DFT results

RPBE predicts that Sr2HfSnO6 (P4/mmm) has a cell volume per atom of 14.4 Å3/atom.

PBE predicts that Sc2InN3 (P-3m1) (-2.4% biaxial strain in the (0001) plane) has a lattice parameter along the a axis of 3.169 Å, a unit-cell edge length c of 7.942 Å, a ρ of 5.933 g/cm³, a mean nearest-neighbour (NN) spacing of 2.240 Å, a shortest N–neighbor distance in the first coordination shell of 2.221 Å and a distance from N to its farthest first-shell neighbor of 2.304 Å.

PBE predicts that titanium orthosilicate (P2) (+1.2% biaxial strain in the (001) plane) has a cell volume per atom of 17.0 Å3/atom.

PBEsol predicts that HfZr5N6 (P-6m2) (+0.75% shear strain between [0001] and [1-100]) has an electronic DOS in a window of about ±0.4 eV centered on the Fermi energy of 0.262 states/eV per atom, an energy difference ΔE with respect to the unstrained lattice of 0.243 meV per atom and a shear component of the stress tensor of 0.917 GPa.

MACE-MPA-0 (machine-learned potential) gives NbZrSiO6 (P3m1) (remark: without LO-TO splitting) a highest phonon wavenumber at q = 0 (without LO–TO splitting) of 778 cm^-1.

HSE06 gives a 2D form of indium monosulfide (on the lattice of InSe) an EA of 4.50 eV.

PBE gives Cd5S3Se2 (R3m) a theoretical smallest direct gap of 0.647 eV.

LDA predicts that CoVSe4 (Cmmm) has a lattice parameter along the a axis of 7.835 Å, a unit-cell parameter b of 8.004 Å, a unit-cell edge length c of 3.463 Å, a ρ of 6.511 g/cm³, a mean nearest-neighbour (NN) spacing of 2.332 Å and a shortest Se–neighbor distance in the first coordination shell of 2.306 Å.